## β-AlGaO3/β-Al0.5In0.25Ga1.25O3 heterojunction (substrate: β-Al0.5Ga1.5O3(001))
a dielectric-dependent hybrid + spin-orbit coupling results
remark: this method failed a lab check: barrier for holes
hole barrier from the first layer into the second: -0.194 eV

## In0.0625Al0.9375P0.9375Sb0.0625/Ge on Ge(110)
HSE06 + spin-orbit coupling results
hole barrier from the first layer into the second: -1.323 eV
calculated first layer's gap: 1.867 eV
calculated second layer's gap: 0.716 eV

## β-Al0.25In0.5Ga1.25O3/β-Ga2O3 heterojunction (substrate: β-Al0.5In0.25Ga1.25O3(−201))
a dielectric-dependent hybrid + spin-orbit coupling results
remark: this method failed a lab check: barrier for holes
hole barrier from the first layer into the second: 0.328 eV

## Ba0.5Pb0.5Hf0.25Sn0.75O3/KTaO3 heterojunction (substrate: KTaO3(001))
a dielectric-dependent hybrid + spin-orbit coupling results
hole barrier from the first layer into the second: 0.459 eV
calculated first layer's gap: 4.274 eV
calculated second layer's gap: 3.775 eV

## Sr0.5Pb0.5SnO3/LaAl0.5Sc0.5O3 heterojunction (substrate: GdScO3(001))
a dielectric-dependent hybrid + spin-orbit coupling results
hole barrier from the first layer into the second: 0.419 eV
calculated first layer's gap: 3.392 eV
calculated second layer's gap: 6.295 eV

## PbSnO3/BaZr0.5Sn0.5O3 heterojunction (substrate: BaSnO3(001))
a dielectric-dependent hybrid + spin-orbit coupling results
hole barrier from the first layer into the second: 0.792 eV
calculated first layer's gap: 2.989 eV
calculated second layer's gap: 6.586 eV

## InP0.8125Sb0.1875/Hg0.5Mg0.5S on InP(110)
HSE06 + spin-orbit coupling results
hole barrier from the first layer into the second: 1.326 eV
calculated first layer's gap: 0.860 eV
calculated second layer's gap: 1.898 eV

## Al0.5625Ga0.4375As0.8125Sb0.1875/Ge on Ge(110)
HSE06 + spin-orbit coupling results
hole barrier from the first layer into the second: -0.624 eV
calculated first layer's gap: 1.473 eV
calculated second layer's gap: 0.716 eV

## SrSnO3/LaScO3 heterojunction (substrate: SrSnO3(001))
a dielectric-dependent hybrid + spin-orbit coupling results
hole barrier from the first layer into the second: -0.649 eV
calculated first layer's gap: 4.281 eV
calculated second layer's gap: 6.173 eV

## β-Al1.25In0.25Ga0.5O3/β-In0.25Ga1.75O3 heterojunction (substrate: β-Ga2O3(010))
a dielectric-dependent hybrid + spin-orbit coupling results
remark: this method failed a lab check: barrier for holes
hole barrier from the first layer into the second: -0.101 eV

## LaAl0.5Lu0.5O3/Ba0.5Ca0.5SnO3 heterojunction (substrate: Ba0.5Ca0.5SnO3(001))
a dielectric-dependent hybrid + spin-orbit coupling results
hole barrier from the first layer into the second: 0.982 eV
calculated first layer's gap: 6.424 eV
calculated second layer's gap: 4.005 eV

## Al0.5Ga0.5N/GaN on Al0.5Ga0.5N(0001)
HSE06 + spin-orbit coupling results
remark: this method failed a lab check: barrier for holes
hole barrier from the first layer into the second: -0.433 eV

## BaHf0.25Sn0.75O3/LaLuO3 heterojunction (substrate: LaLuO3(001))
a dielectric-dependent hybrid + spin-orbit coupling results
hole barrier from the first layer into the second: -0.844 eV
calculated first layer's gap: 4.354 eV
calculated second layer's gap: 6.562 eV

## Zn0.6875Cd0.3125S/Ge on GaAs(110)
HSE06 + spin-orbit coupling results
hole barrier from the first layer into the second: -2.007 eV
calculated first layer's gap: 2.573 eV
calculated second layer's gap: 0.711 eV

## β-Al0.5Ga1.5O3/β-Al1.25Ga0.75O3 heterojunction (substrate: β-Al0.5Ga1.5O3(010))
a dielectric-dependent hybrid + spin-orbit coupling results
remark: this method failed a lab check: barrier for holes
hole barrier from the first layer into the second: 0.119 eV

## Ba0.5Ca0.5SnO3/Y0.5Bi0.5ScO3 heterojunction (substrate: GdScO3(001))
a dielectric-dependent hybrid + spin-orbit coupling results
hole barrier from the first layer into the second: -1.871 eV
calculated first layer's gap: 4.330 eV
calculated second layer's gap: 4.195 eV